Simulation summary

Within HSE, SrCaZr2O6 (Cmmm) is found to have an electronic permittivity of 4.02, a refractive index of 2.00, a birefringence of 0.022, a reflectance below the gap of 0.112 and an electronic polarisability of 16.3 Å³ per formula unit.
Ba2SnSe3F2 (Pnma) was studied in r2SCAN+rVV10, where its mean on site force constant (Ba) equals 89 N/m, its mean on site force constant (Sn) equals 201 N/m, its mean on site force constant (Se) equals 101 N/m and its mean on site force constant (F) equals 53 N/m.
CdC2H3PO3·H2O (Pmn21) was studied in r2SCAN+rVV10, where its highest mode slope equals -36.7 cm-1/GPa, its highest mode Gruneisen parameter equals -0.19 and its bulk modulus equals 18 GPa.
Within r²SCAN, Ba3ZnO4 (R-3c) is found to have an electron Frohlich coupling of 3.54, an electron polaron binding of 172 meV, an electron polaron mass of 2.1 m_e, a hole Frohlich coupling of 4.65, a hole polaron binding of 228 meV and a hole polaron mass of 6.3 m_e.
Within r²SCAN, La3Te4 (I-43d) is found to have a plasma energy of 2.0 eV, a root mean square Fermi speed of 0.22 ×10⁶ m/s, a coupling weighted logarithmic mean phonon energy of 8.4 meV, a coupling weighted root mean square phonon energy of 9.5 meV, a lambda times mean square phonon energy of 80 meV² and a phonon energy below which half of lambda lies of 7.9 meV.
FeAlF5 (Immm) was studied in r2SCAN+U, where its highest mode slope equals 11.0 cm-1/GPa, its highest mode Gruneisen parameter equals 1.70, its least Gruneisen parameter of modes from 50 cm-1 equals -0.03 and its bulk modulus equals 109 GPa.
BaIn2P2 (P21/m) (calculated at 600 K) was studied in r2SCAN+rVV10, where its median speed (heat carriers along the worst direction) equals 1.1 km/s and its median lifetime (heat carriers along the worst direction) equals 9.7 ps.
K4BeAs2 (R-3m) was studied in HSE, where its electronic permittivity equals 4.15, its refractive index equals 2.04, its birefringence equals 0.193, its reflectance below the gap equals 0.117 and its electronic polarisability equals 28.8 Å³ per formula unit.
Within r2SCAN+rVV10, KAlSiS4 (I-4) is found to have a rms displacement along one axis at 298 K (K) of 0.167 Å, a rms displacement along one axis at 298 K (Al) of 0.118 Å, a rms displacement along one axis at 298 K (Si) of 0.119 Å and a rms displacement along one axis at 298 K (S) of 0.147 Å.
Na4FeO3 (Cc) was studied in r2SCAN+U and HSE06 (remark: signs depend on the cell's orientation), where its piezoelectric stress coefficient (e11) equals -0.55 C/m², its piezoelectric stress coefficient (e12) equals 0.23 C/m², its piezoelectric stress coefficient (e13) equals -0.25 C/m², its piezoelectric stress coefficient (e15) equals -0.15 C/m², its piezoelectric stress coefficient (e24) equals -0.05 C/m² and its piezoelectric stress coefficient (e26) equals -0.01 C/m².
AlB2-type yttrium diboride was studied in r²SCAN, where its plasma energy equals 5.2 eV, its root mean square Fermi speed equals 0.67 ×10⁶ m/s, its coupling weighted logarithmic mean phonon energy equals 39 meV, its coupling weighted root mean square phonon energy equals 49 meV, its lambda times mean square phonon energy equals 1000 meV² and its phonon energy below which half of lambda lies equals 51 meV.
Within r²SCAN, Ruddlesden–Popper Ba3Zr2O7 is found to have an isochoric specific heat at 298 K of 0.360 J/(g K).
NaTbS2 (R-3m) was studied in r²SCAN, where its electron Frohlich coupling equals 1.89, its electron polaron binding equals 73 meV, its electron polaron mass equals 0.80 m_e, its hole Frohlich coupling equals 2.29, its hole polaron binding equals 88 meV and its hole polaron mass equals 1.5 m_e.
Within r²SCAN, Nb2Co2GaSb (I-42d) (calculated at 600 K) is found to have a lattice thermal conductivity within one 100 nm grain (a) of 6.9 W/(m K), a lattice thermal conductivity within one 100 nm grain (b) of 6.9 W/(m K) and a lattice thermal conductivity within one 100 nm grain (c) of 6.3 W/(m K).
Within r²SCAN, polar orthorhombic hafnium dioxide (Pca21) is found to have a largest Pockels coefficient of 6.53 pm/V, a largest n3r of 64.8 pm/V and a largest n3r over the permittivity along the field of 2.94 pm/V.
Electrons in Ag2MgScF7 (Imm2) was studied in HSE06 + spin-orbit coupling, where its highest power factor over relaxation time (300 K) equals 3.3 ×10¹⁰ W/(m K² s), its highest power factor over relaxation time (600 K) equals 9.0 ×10¹⁰ W/(m K² s) and its highest power factor over relaxation time (900 K) equals 16 ×10¹⁰ W/(m K² s).